formula; space group; method; result
ReZnPb₂O₆; I4/m; DFT-r2SCAN; "D_calc 9.956 g/cm³; ⟨d_NN⟩ 2.079 angstrom; lattice parameter a 5.561 angstrom; cell length c 8.220 angstrom; avg. distance from Pb to its 12 NNs 2.833 angstrom"
ordered Sr₄Te₁.₅Se₁.₅; C2/m; DFT-r2SCAN; "D_calc 4.107 g/cm³; ⟨d_NN⟩ 3.204 angstrom; lattice parameter a 29.82 angstrom; b lattice parameter 4.544 angstrom; cell length c 7.910 angstrom; conventional unit-cell parameter β 95.05 deg"